Computed values

* Cl at the coincidence interface of Cu(111) with Si-terminated 3C-SiC(111), substituting on the most compressed Cu site, one solute atom per 0.72 nm², matched at 13:9 surface cells, rotated by 13.9°, SiC strained by -1.4% and -1.4%: DFT-r2SCAN (remark: not checked against measurements; an idealized interface, with no sites tried inside the SiC) solute segregation energy, referenced to a substitutional site in bulk Cu (negative values favour segregation) -0.08 eV
* amorphous In-Ga-Zn-O (In:Ga:Zn = 2:1:1), O atom (neighbours Ga at 1.89 Å (which has 4 O), Zn at 2.02 Å (4 O), In at 2.27 Å (6 O), In at 2.35 Å (6 O)), quenched sample no. 6, free of defects: HSE06 ΔSCF on r²SCAN geometries (remark: not checked against measurements; a learned potential made the glass) O 1s XPS binding energy shift vs. the mean over O atoms in the defect-free film 0.01 eV
* amorphous In-Ga-Zn-O (In:Ga:Zn = 2:1:3), O atom (bonded to 1 In and 3 Ga at 1.86 to 2.33 Å), quenched sample no. 1, free of defects: DFT-r2SCAN (remark: such values missed their lab check; a learned potential made the glass; the sign means little, as η is near 1) ¹⁷O QCC (C_Q) 2.63 MHz, asymmetry parameter η of the electric field gradient tensor 0.97
* zinc blende GaN with B on 20.8% of the cation sites, stress-free, one quasi-random Ga38B10N48 cell: DFT-r2SCAN (remark: not checked against measurements) relative energy with respect to the wurtzite phase 29.3 meV per formula unit
* the gas-phase reaction IrF4 → IrF3 + F: PBE0-D3(BJ) Ir-F bond distance to the departing ligand in the reactant complex 1.830 Å, total WMBO to the leaving ligand 0.74, compliance-based force constant of the bond that breaks 524 N/m, Bader charge of the leaving ligand in the reactant -0.53 e, bond snapping energy (electronic, unrelaxed fragments) 409 kJ mol⁻¹
* Cu interstitial in a-Y2O3, charge state +2, EF at midgap, averaged over the lowest-energy site of each cell: DFT-r2SCAN (remark: not checked against measurements; a learned potential made the glass; the glass settled further in some cells) solution energy with bulk copper as the reference state 1.14 eV, E_sol (ref. free Cu atom) -2.76 eV
* amorphous HfO2 with a surface OH density of 6.7 nm⁻², C atom (bonded to 3 H and Si; one of 3 alike) of intact adsorbed SiHMe3, coverage = 0.84/nm2: r²SCAN+rVV10 (remark: one small patch, and a learned potential made the glass) r(C-H) 1.09 Å, r(C-Si) 1.86 Å, height h above the top non-H atom of the adsorbate-free slab -0.2 Å
* Al3YN4 (Cm), O substitutional on N, ordered alloy, Wyckoff position 2a, neighbors: 2 Al + 2 Y, mean distance 1.99 Å: DFT-HSE06 (remark: this charge state isn't settled) d_min(O–Al), q = +1 1.87 Å, distance of the O atom from the lattice site, charge +1 0.10 Å, d_min(O–Al), q = -1 1.73 Å, distance of the O atom from the lattice site, charge -1 1.47 Å
* a bilayer of WSSe (S-W-Se from the bottom) on WSSe (Se-W-S from the bottom) in AbA BcB stacking, sites lettered from the bottom, anions in capitals, doped by two symmetric gates, carriers at 300 K, atoms held fixed, steps are vacuum above minus below, each extrapolated to the plane midway between the outermost atoms: rev-vdW-DF2 (remark: the same calculation in r2SCAN+rVV10 missed its lab check) electrostatic potential step Δφ at a 2D hole density of 3×10¹³ cm⁻² -58.9 mV, electrostatic potential step Δφ at a 2D hole density of 1×10¹³ cm⁻² -67.9 mV, electrostatic potential step Δφ at a 2D hole density of 0.3×10¹³ cm⁻² -71.4 mV, electrostatic potential step without doping -73.0 mV, potential step at an electron density of 0.3×10¹³ cm⁻² -65.2 mV, potential step at an electron density of 1×10¹³ cm⁻² -50.6 mV
* gas-phase dissociation ZrCl2(OtBu)⁻ → ZrCl(OtBu) + Cl⁻: ωB97M-V//ωB97X-D3(BJ) (remark: not checked against measurements; a ground state's spin is unsure) dissociation energy D_0 2.80 eV
* vacancy-compensated Cd-doped HfO2 (monoclinic, P21/c) with 3.12% Cd on cation sites and 1.56% vacancies on O sites, unstressed, disorder represented by a single Hf31CdO63 quasirandom cell: DFT-HSE06 (remark: not checked against measurements) calculated band gap Eg (counting any defect levels) 5.26 eV
* gaseous Ca(allyl), name: (allyl)calcium: ωB97X-D3(BJ) Hirshfeld charge on Ca 0.36 e, Hirshfeld charge of the allyl group -0.37 e, spin population (Hirshfeld) of the calcium atom 0.94, Hirshfeld spin population on the allyl ligand 0.06
* substrate-free 1L 2H-MoSe2 containing an intralayer Se interstitial: rev-vdW-DF2 (remark: the same atoms are lower as another defect; not checked against measurements) binding energy of the free neutral atom to the sheet (positive if bound) -2.47 eV
* Ta(CH3O)3 on Si-terminated TaSi2(10-12): rev-vdW-DF2 (remark: the surface itself rearranges) net atoms-in-molecules (AIM) charge of the adsorbate -0.03 e, Δφ on adsorption at 1.53 nm² per adsorbate -0.84 eV, wavenumber of the stiffest harmonic adsorbate mode 3031 1/cm
* an extra F atom in amorphous Ti42Si8N50, mean over cells, without zero-point energy: PBEsol on rescaled r²SCAN geometries (remark: not checked against measurements; a most stable site has a host atom moved to another place, and a lower one may have been missed; for H in metallic glasses such barriers are mostly above the measured ones; a learned potential made the glass) diffusion activation energy ED 2.54 eV
* gas-phase dissociative ionization e⁻ + GeHMeCl2 → GeMeCl2 + H⁺ + 2 e⁻: r²SCAN-D4//ωB97X-D3(BJ) (remark: not checked against measurements) 0 K thermochemical threshold energy 16.86 eV
* substitutional I at the Zr site 4.3 Å below the Si-terminated ZrSi2(021) surface, axes c < a < b, I relaxes off the site: BEEF-vdW on rescaled rev-vdW-DF2 geometries (remark: the same calculation in rev-vdW-DF2 missed its lab check on pure metals) incorporation energy of I in place of Zr (I supplied by gaseous HI minus ½ H2, displaced atom going to crystalline Zr) 6.58 eV
* otherwise hydrogen-covered germanium (001)-(2×1) surface, reaction AsH3(g) → AsH2* + H* (dissociative adsorption) at the two atoms of one dimer (bare Ge and bare Ge), 2.56 nm² supercell: transition-state theory on RPBE//r²SCAN+rVV10 (remark: r2SCAN+rVV10 missed its lab check on barriers) base-10 logarithm of the per-site rate (s⁻¹, per free site) of barrier crossing from the gas at 1 Torr and 300 °C -1.9, base-10 logarithm of the per-site rate (s⁻¹, per free site) of barrier crossing from the gas at 1 Torr and 400 °C -1.2, base-10 logarithm of the per-site rate (s⁻¹, per free site) of barrier crossing from the gas at 1 Torr and 500 °C -0.7, log10 k (s⁻¹) for barrier crossing from the adsorbed state, 300 °C 7.1
* low-density non-crystalline InGaZnO4 (mass density 5.24 g/cm³), O atom (neighbours Ga at 1.83 Å (which has 4 O), Ga at 1.89 Å (5 O), Ga at 1.95 Å (5 O)), no defects, quench #1, broadening = 1 eV, energy calibrated to expt. ZnO peak: r²SCAN with a full core hole (remark: such values missed their lab check; a learned potential made the glass) X-ray absorption onset E_onset at the O K edge (0.25 Mb criterion) 532.86 eV, spectral centroid Ec of the oxygen K-edge absorption in the range 528 to 548 eV 539.19 eV, E_peak (O K-edge XAS, peak 1 of 4) 535.0 eV, O K-edge photoabsorption peak location (no. 2 of 4) 536.8 eV, E_peak (O K-edge absorption, peak 3 of 4) 539.3 eV, O K-edge XANES peak energy (peak 4 of 4) 541.6 eV
* bare anatase TiO2(101), ordered monolayer of the phosphonic acid C12H11O3P (R-PO(OH)2 → RPO3H* + H*, R = biphenyl-4-yl, H* on a surface anion), 5.17 molecules per nm², 2 per cell: rev-vdW-DF2 (remark: this kind of calculation missed its lab check; not every molecule is bonded to the surface; protons moved, so the layer isn't quite the equation's product) monolayer thickness (top atom of the uncoated surface to top atom of the molecules, excluding H) 11.5 Å
* In_4/AlN(10-10) (clean surface), no chemical reaction with the support: r²SCAN+rVV10 (remark: this method missed its lab check) energy of the heaped or upright form less the flat-lying form 0.77 eV
* the aqueous oxidation of the Ge-Si bond of Ge(SiH3)F2-SiH3 (a cluster model of SiGe) by peracetic acid, 3 further explicit waters, etchant at 1 mol/L, multistep oxidation: ωB97M-V/SMD//B3LYP-D4 (remark: this method missed its lab check; ωB97M-V's barriers for Ge and SiGe are far above those from measured etch rates) Gibbs free energy of activation ΔG‡ at 25 °C for the greatest climb from the reactants or any previously reached minimum 63.4 kJ mol⁻¹, log10 k (Eyring, per bond, k in s⁻¹, 25 °C, 1 M etchant) 1.7, per-bond log_10(k_TST/L mol⁻¹ s⁻¹) at 25 °C in the dilute limit 1.7
* La in place of Hf paired with a vacancy of O at the 180° domain wall on (010) in polar orthorhombic (Pca21) HfO2, with the tetragonal pattern reversed and the polar layers in register, which is locally Pbca, charge +1, defect at (0, 0, 0) and (-0.25, -0.25, -0.25) of the non-polar parent's cell, 3-fold O site, one defect per 53 Å² of wall: r²SCAN+rVV10 (remark: not checked against measurements; the defect changes its form as the wall passes; uncorrected for its images' field, which can attract the wall) absolute domain-to-domain energy difference of the defect 1.281 eV
* step Al(acac)Cl_ads → Al(acac)_ads + Cl_ads on the Al/Sc-terminated Al3Sc(111) slab, acac: acetylacetonate: optB88-vdW//rev-vdW-DF2 (remark: this method puts whole depositions too far uphill) ΔEr (each adsorbed species calculated separately) 0.18 eV
* amorphous In-Ga-Zn-O (In:Ga:Zn = 1:2:1), Ga atom (bonded to 4 O; 2.86 Å from the defect) at an O vacancy (charge 0; the missing O was bonded to 1 In and 2 Ga; nearest metals Ga at 1.4 Å, In at 1.7 Å, Ga at 2.9 Å, Zn at 3.3 Å and Ga at 3.4 Å): DFT-r2SCAN (remark: such values missed their lab check; a learned potential made the glass) ⁷¹Ga quadrupolar coupling constant C_Q 24.3 MHz, asymmetry parameter η of the electric field gradient tensor 0.08
* Cu3Al (Pmmn), Cl on Cu's site, the 2b Cu site, with the a axis shorter than b: DFT-r2SCAN Ω_rel (supercell size: 192 sites) 11.2 Å3, separation between the defect atom and its nearest Cu neighbour 2.47 Å, off-center displacement of the Cl defect atom 0.27 Å, net atomic charge of the Cl defect atom from Bader analysis -0.78 e
* amorphous SiO2 surface with 4.1 OH groups per nm², band of the O-H stretch of weakly hydrogen-bonded OH bonded to Si (one mode per cell) at the reacting site after the step O-H* + SiMe3Cl → O-SiMe2Cl* + CH4, 1.5 nm² surface cell: DFT-PBEsol (remark: not checked against measurements; one small patch, and a learned potential made the glass; the product may have lower forms; rough, from few k-points) infrared intensity per cell, sum of the two in-plane polarizations 1600 km/mol
* amorphous In-Ga-Zn-O (In:Ga:Zn = 4:1:1), O atom (bonded to 3 In and 1 Ga; 3.18 Å from the defect) at an O vacancy holding two H (charge 0; as two H on metals; the missing O was bonded to 3 In and 1 Zn; nearest metals In at 2.1 Å, In at 2.1 Å, In at 2.1 Å, In at 3.3 Å and In at 3.8 Å): HSE06 on r²SCAN geometries (remark: such values missed their lab check; a learned potential made the glass; includes a lasting rearrangement of the glass) ¹⁷O QCC (C_Q) -1.83 MHz
* titanium monosilicide (TiSi) (Pnma), unsupported 0.5-nm-thick nanosheet with (001) faces, made, 8 atomic planes, Si/Ti termination top and bottom, bulk-truncated distance to the next Si/Ti layer 1.13 Å, 300 K, I ∥ [100]: PBEsol on rescaled r²SCAN geometries (remark: not checked against measurements) ballistic conductance per unit width 2.66 G₀/nm, specific ballistic conductance Gb/A 0.414 ×10¹⁵ S/m², ratio of ballistic conductance per cross-sectional area to that of the bulk 1.63, conductivity relative to bulk at the same constant relaxation time 1.33
* Al0.75Sc0.25N with 8.33% cation-site B doping in the layered-hexagonal (h-BN-type) phase, layers held planar, pinned to the wurtzite polymorph's (0001) surface mesh, biaxial in-plane strain of 0%, cation disorder from a single Al32Sc12B4N48 SQS: DFT (LDA) (remark: not checked against measurements) film energy relative to the wurtzite-type film 169.6 meV per formula unit
* thin-film Al0.67Sc0.33N(0001) capacitor (wurtzite phase, SrO-terminated SrMoO3(001) electrodes, short-circuited), 8 cation planes thick, ordered alloy with zigzag chains of the rarer cation, cubic perovskite SrMoO3 strained to fit the film, abrupt single-domain model: PBEsol on r²SCAN+rVV10 geometries (remark: not checked against measurements; an electrode reconstructed; sensitive to spin; carriers spilled into the film in r2SCAN+rVV10, so barriers and fields reflect a pinned band edge, not the interface) out-of-plane internal field E_int in the film (positive if parallel to the polarization) -14.0 MV/cm
* gaseous Hf(NMe2)2⁻, doublet, anion of: bis(dimethylamido)hafnium: ωB97X-D3(BJ) (remark: more diffuse functions might bind the anion more; the ion is at best metastable) zero-point energy 4.392 eV